First-principles data

Task: estimate the HSE06+D3(BJ)//r²SCAN+rVV10 result for Ir_4 cluster supported on a WSe2 monolayer (lowest form found, unreacted with the surface) (remark: the same calculation in r2SCAN+rVV10 missed its lab check; rests on an intact structure that is metastable against reacting with the surface).
Answer: energy to split into adsorbed clusters of 2 and 2 atoms 3.44 eV

Task: estimate the RPBE result for a 4-atom Ni cluster on TiN(111), with a full layer of O in the places of the next N (lowest form found, unreacted with the surface) (remark: the same calculation in r2SCAN+rVV10 missed its lab check; rests on an intact structure that is metastable against reacting with the surface; an idealized termination).
Answer: energy to split into adsorbed clusters of 2 and 2 atoms 3.05 eV